Simulation summary

Calculations on a (100) film of ZrCo2P2 (about 7 Å thick (on the ordered crystal's own axes)) with PBEsol+DMFT yield a theoretical band gap of 0.0 eV.
With PBEsol, we obtain for neutral selenium on the tellurium site (site 4 of 5) in orthorhombic ordered Sb2Se0.5Te2.5 (space group Imm2) (30-atom supercell) a N(E) within ~0.4 eV of EF of 0.562 states/eV per atom.
With r²SCAN, we obtain for neutral chromium on the calcium site in monoclinic TaCrCa2O6 (space group C2/m) (vs. pure elements, 40 atoms/cell) (remark: not the ground state) a defect formation energy of 4.4 eV.
Calculations on a (010) slab of In5Ag2Sr (thickness ≈ 12 Å, indices referred to the ordered cell) with HSE03 yield a work function of 4.0 eV.
Calculations on the (110) surface plane of cubic InCuAgHf (space group F-43m) (11.5 Å thick film) with PET-OMAD-S (machine-learned potential) yield a surface energy γ of 1.2 J m⁻².
With r²SCAN, we obtain for germanium substituting for phosphorus in trigonal ordered InP0.5Sb0.5 (space group P3m1) (sublattice concentration 1/9) a N(E) within ~0.4 eV of EF of 0.140 states/eV per atom.
Calculations on a neutral Ir vacancy (site 3 of 4) in W2Ir9Pt (space group P4/mmm) (48-atom cell) with r²SCAN yield an average outward displacement of the defect's nearest neighbors of -0.038 Å and a max. displacement of host atoms of 0.060 Å.
Calculations on orthorhombic ScTaO4 (scandium orthotantalate) (space group Pmn2_1) with HSE06 yield a ΔEf of -3.3 eV atom⁻¹.
Calculations on orthorhombic Bi2GeO5 (space group Cmc2_1) with HSE06 yield a theoretical band gap of 3.7 eV. As measured, Bi2GeO5 (orthorhombic, Cmc21) has an optical gap of 3.35 eV (powder, nanostructure, from absorption edge near 370 nm, nanosheet microflowers, UV-vis diffuse reflectance).
Calculations on the (100) surface of HfIrGe (space group Pnma) (12.9 Å film) with r²SCAN+D3(BJ)+SOC (remark: doubtful: it includes the strain energy of another functional's geometry) yield a surface energy γ of 2.4 J m⁻².
With WC, we obtain for the (010) surface of W4B3 (space group C2/m) (7.7 Å film) a work function of 4.5 eV.
With r²SCAN+SOC, we obtain for the (101) surface plane of tetragonal Y3Ge2 (space group P4/mbm) (7.3 Å thick film) a N(E) within ~0.2 eV of EF of 0.834 states/eV per atom.